According to r2SCAN, cubic ZrAuAl in F-43m has a calculated energy band gap of 0.74 eV.
At the r2SCAN level, an orthorhombic BaZnSb$_{2}$Te$_{5}$(0 1 1) slab in Cmcm shows an IP of 4.64 eV.